compound	symmetry	case	method	remark	result
Hg₂Zn₂OF₆	Fd-3m	neutral Oᵢ, 44-atom cell	HSE	-	calculated max. energy gap near E_F 2.224 eV; calculated energy gap between occupied and unoccupied states 2.224 eV
Au₂Ag₈Zn(110) slab	C2/m	7.8 Å film	GAM	-	vacuum work function 4.03 eV
NbCu2	I4/mmm	(100) surface, 8.1 Å film	HSE	-	vacuum work function 4.20 eV
La2WO6	P21/c	Cl substituting for O (site 2 of 3), 4.17% Cl	AM05	-	total spin magnetic moment of the cell 1 μB
Hf8CN4	R-3m	As substituting for N (site 2 of 2), 1 in 8	OFR2	doubtful: it includes the strain energy of another functional's geometry	ΔE_sub 4.47 eV
CrPd₅P	P4/mmm	Se_P, 1 in 4	TASK	-	DOS near E_F (about ±0.4 eV) 0.590 states/eV per atom; spin polarization near the Fermi level 61.51 %; total spin magnetic moment of the cell 15.66 μB; max. atomic spin moment m_s 3.846 μB
Mn2PtNi5	Pbam	Au substituting for Pt, 1 in 4	r²SCAN	-	a 5.137 Å; lattice parameter b 10.28 Å; length of lattice vector c 3.623 Å; mean distance between the dopant and its 12 nearest neighbours 2.614 Å; relative variation of the volume per atom 0.461 %
Sc2Pt9Zn	P4/mmm	neutral Pt vacancy (site 1 of 4), 24-atom cell	r²SCAN	-	DOS near E_F (about ±0.4 eV) 0.685 states/eV per atom